Simulation summary

Formula & Space group & Method & Remark & Result \\
\hline
Li$_{2}$ZnSnS$_{4}$ & No. 7 & r²SCAN & signs depend on the cell's orientation & Pockels coefficient r$_{51}$ 0.35 pm/V; Pockels coefficient r$_{23}$ -0.32 pm/V; Pockels coefficient r$_{13}$ 0.21 pm/V; Pockels coefficient r$_{33}$ 0.05 pm/V \\
I-Cu$_{2}$WSe$_{4}$ & - & r²SCAN and r²SCAN+rVV10 & signs depend on the cell's orientation & Pockels coefficient r$_{41}$ -3.58 pm/V; Pockels coefficient r$_{63}$ -2.45 pm/V \\
LaYO$_{2}$(O$_{2}$) & No. 8 & r²SCAN & signs depend on the cell's orientation & Pockels coefficient r$_{33}$ 0.66 pm/V; Pockels coefficient r$_{23}$ -0.42 pm/V; Pockels coefficient r$_{51}$ 0.42 pm/V; Pockels coefficient r$_{11}$ -0.41 pm/V \\
BaMgO$_{2}$ & No. 152 & r²SCAN & signs depend on the cell's orientation & Pockels coefficient r$_{11}$ -3.64 pm/V; Pockels coefficient r$_{41}$ -0.09 pm/V \\